Simulation summary

In3PAsSb (Imm2) was studied in SevenNet-0 (machine-learned potential), where its ΔEf equals -0.16 eV per atom.
The (10-10) surface of InGa5As6 (P31m) (18.2 Å film) was studied in PBEsol, where its calculated minimum vertical band gap equals 0.771 eV.